compound, functional, remark, "log₁₀(k_1/s⁻¹), forward step, per site with θ = 1 for each adsorbed reactant, T = 200 °C", "log₁₀(k_1/s⁻¹), forward step, per site with θ = 1 for each adsorbed reactant, T = 300 °C", "log₁₀(k_1/s⁻¹), forward step, per site with θ = 1 for each adsorbed reactant, T = 400 °C", log10 of the backward rate constant in site⁻¹ s⁻¹ at 300 °C and unit coverages
reaction HfF4* + Si* → HfF3* + SiF* on Si-terminated HfSi(210) (axes b < c < a), harmonic transition-state theory on optB88-vdW//rev-vdW-DF2, "the same calculation in rev-vdW-DF2 missed its lab check on barriers; the saddle is only one stage's, and another may be higher; the barrier may be too low, as DFT didn't follow the whole path; DFT didn't follow the whole path", 0.6, 2.8, 4.3, 11.1